[transition-state theory on optB88-vdW//r2SCAN+rVV10] a-SiO2 slab with 4.1 surface OH per nm², RuO4 adsorbed on a full inhibitor layer of butanoic acid (bound by nPrCOOH + OH* → C4H7O2* + H2O; 3.4 per nm²), less one molecule per cell,, 1.45 nm² periodic slab, gas held at 10 Pa (remark: not checked against measurements; one patch of a glass that a learned potential made; the slab has a lower form; with estimated vibrations): log10 of the equilibrium fractional coverage by the intact molecule, ignoring reactions (250 °C) = -6.7